r2SCAN on HSE06 geometries predicts that W on Zr's site in monoclinic ZrO2 [P21/c] (charge -1, spin 3/2, about C1 symmetry, nucleus: Zr with 7 O at 2.05 to 2.27 Å, 3.18 Å from the atom with the most spin) (remark: not checked against measurements) has a quadrupole coupling eQVzz/h of ⁹¹Zr of -20.0 MHz. DD-PBE0 on HSE06 geometries gives W on Hf's site next to a vacancy of Zr in HfZrO4 [Pc] (polar orthorhombic phase, Hf and Zr in alternate (001) planes, charge -3, spin 1/2, about C1 symmetry, nucleus: Zr with 7 O at 2.03 to 2.26 Å, 3.75 Å from the atom with the most spin) (remark: not checked against measurements; the sign means little, as η is near 1) a quadrupole coupling eQVzz/h of ⁹¹Zr of 32.5 MHz.